Simulation summary

According to r2SCAN, Co7NiSi16 (Fm-3m) has a shear elastic modulus of 84 GPa and an elastic modulus of 221 GPa.
According to r2SCAN+U+rVV10, Mn3(SeO3)4 (P-1) (remark: the magnetic order is undecided) has a total magnetic moment per atom of 0.68 μB per atom.
According to r2SCAN+rVV10, YO(OH) (P21/m) has an enthalpy of formation of -2.92 eV per atom.
According to the relaxation of a second structure type (r2SCAN+rVV10), wurtzite BP has a calculated Kohn–Sham gap of the NaCl-type polymorph relative to the original structure of -1.13 eV and a ΔV/V_0 (original phase → B1) of -13.6 %.
At the HSE06 level, SrAgTeF (P4/nmm) shows a calculated bandgap energy of 2.29 eV.
At the r2SCAN level, the (001) surface of Sr2SnO4 (P42/ncm) shows a surface formation energy of 0.84 J/m^2.
According to HSE06, Cs2Hg3I8 (Cm) has a calculated smallest direct gap of 2.70 eV.
At the HSE06 level, Ti2VO4 (Fdd2) shows a calculated bandgap energy of 1.40 eV.